Q: What does DFT-r2SCAN give for Pt2TiAl (space group #59)?
A: The ⟨V_Bader⟩(Pt) is 22.2 Å³, the ⟨V_Bader⟩(Ti) is 9.1 Å³ and the ⟨V_Bader⟩(Al) is 6.3 Å³.

Task: estimate the r2SCAN+U+rVV10 result for CsCu2MoBr8 (space group #12).
Answer: number of 4p electrons per bromine atom in filled states 5.4 and DOS-weighted average of E − EF over occupied Br 4p states -2.34 eV

Q: What does DFT-r2SCAN give for TiPd9Sn2 (space group P4/mmm)?
A: The DOS at the Fermi level is 0.20 per eV per atom.

Task: estimate the DFT-r2SCAN result for Y6CrO12 (space group #148).
Answer: ⟨V_Bader⟩(Y) 12.4 Å³, ⟨V_Bader⟩(Cr) 6.2 Å³ and ⟨V_Bader⟩(O) 14.1 Å³